Computed values

When MnLaSb2 [P4/nmm] is calculated with r2SCAN+rVV10, the magnitude of the spin contribution to the manganese magnetic moment in the presence of SOC is 4.15 μ_B.
We ran r2SCAN+U on Ra2TiTaO6 [I4/mmm] and found that its magnitude of the spin contribution to the titanium magnetic moment in the presence of SOC is 0.69 μ_B.
We ran r2SCAN on FeTaZr2 [P4mm] and found that its magnitude of the spin contribution to the tantalum magnetic moment in the presence of SOC is 0.23 μ_B, its magnitude of the spin contribution to the iron magnetic moment in the presence of SOC is 1.78 μ_B and its net μ_spin (SOC) is 1.31 μB per formula unit.
When CrWV2 [Fm-3m] is calculated with r2SCAN, the magnitude of the spin contribution to the vanadium magnetic moment in the presence of SOC is 0.63 μ_B and the magnitude of the spin contribution to the chromium magnetic moment in the presence of SOC is 1.66 μ_B.
When TiAuZn [P63/mmc] is calculated with r2SCAN, the magnitude of the spin contribution to the titanium magnetic moment in the presence of SOC is 0.55 μ_B.
When Ca2Ni4IrSb3 [P-4m2] is calculated with r2SCAN, the magnitude of the spin contribution to the iridium magnetic moment in the presence of SOC is 0.46 μ_B and the net μ_spin (SOC) is 1.36 μB per formula unit.
When UPa3Rb4Se8 [R-3m] is calculated with r2SCAN+rVV10, the magnitude of the spin contribution to the protactinium magnetic moment in the presence of SOC is 1.26 μ_B and the magnitude of the spin contribution to the uranium magnetic moment in the presence of SOC is 2.52 μ_B.
When VSn2BaF8 [P-1] is calculated with r2SCAN+U, the magnitude of the spin contribution to the vanadium magnetic moment in the presence of SOC is 2.27 μ_B and the net μ_spin (SOC) is 3.00 μB per formula unit.
We ran r2SCAN+U on CrCuTeO6 [P42nm] and found that its magnitude of the spin contribution to the copper magnetic moment in the presence of SOC is 0.98 μ_B, its magnitude of the spin contribution to the chromium magnetic moment in the presence of SOC is 2.25 μ_B and its net μ_spin (SOC) is 1.00 μB per formula unit.
We ran r2SCAN+rVV10 on HfPu3Rb4Se8 [R-3m] and found that its magnitude of the spin contribution to the plutonium magnetic moment in the presence of SOC is 4.80 μ_B and its net μ_spin (SOC) is 15.54 μB per formula unit.
We ran r2SCAN+U on VPuNaCl6 [P-31c] and found that its magnitude of the spin contribution to the plutonium magnetic moment in the presence of SOC is 4.56 μ_B and its magnitude of the spin contribution to the vanadium magnetic moment in the presence of SOC is 2.50 μ_B.
When Al8Mn4Yb [I4/mmm] is calculated with r2SCAN, the magnitude of the spin contribution to the manganese magnetic moment in the presence of SOC is 2.78 μ_B.
When U2PH2S [P-3m1] is calculated with r2SCAN, the magnitude of the spin contribution to the uranium magnetic moment in the presence of SOC is 1.73 μ_B.
When PaSc2Rb3S6 [C2/m] is calculated with r2SCAN+rVV10, the magnitude of the spin contribution to the protactinium magnetic moment in the presence of SOC is 0.86 μ_B.
We ran r2SCAN+U+rVV10 on FeReBr7 [Pc] and found that its magnitude of the spin contribution to the iron magnetic moment in the presence of SOC is 3.85 μ_B, its magnitude of the spin contribution to the rhenium magnetic moment in the presence of SOC is 1.71 μ_B and its net μ_spin (SOC) is 2.06 μB per formula unit.
When OsYRb2O6 [Fm-3m] is calculated with r2SCAN, the magnitude of the spin contribution to the osmium magnetic moment in the presence of SOC is 0.23 μ_B.